DFT results

adsorbate-free Cu (100) facet, C atom (in C3H9Si; bonded to 3 H and Si; one of 3 alike) of the adsorbed product of the step SiMe3(NMe2) → SiMe3* + NMe2*, coverage 0.99 per nm² | PBEsol ΔSCF on r2SCAN+rVV10 geometries (remark: its lab check passed, but had no case like this; the product may have lower forms) | core-level C 1s binding energy (from the Fermi level, calibrated to one measured line): 283.76 eV
amorphous InGaZnO<sub>4</sub> surface with an OH density of 6.9 nm⁻², reaction O-H* + Ru(EtCp)2 → O-Ru(EtCp)* + EtCpH (Ru(EtCp)2 = bis(ethylcyclopentadienyl)ruthenium), 1.16 nm² cell | optB88-vdW//r2SCAN+rVV10 (remark: r2SCAN+rVV10 missed its lab check on barriers; one patch of a glass that a learned potential made; the slab has a lower form) | transition-state energy (relative to the separated reactants): 0.32 eV
the gas-phase reaction CdH2 → CdH + H | r2SCAN-D4//PBE0-D3(BJ) | bond dissociation enthalpy at 298 K: 292.0 kJ/mol
the reaction SiH3CH3* → SiH2CH3* + H* on Si-terminated tetragonal MoSi2(112) precovered with 14.5 F per nm², 1.24 nm² cell | harmonic transition-state theory on RPBE//rev-vdW-DF2 (remark: the surface itself rearranges; the layer has a lower arrangement that the search missed; the layer rearranges into a higher form than its reference, and a lower one may exist; may include a further rebuilding of the surface) | log10 of the backward rate constant in s⁻¹ (300 °C, per site at unit coverages): 7.3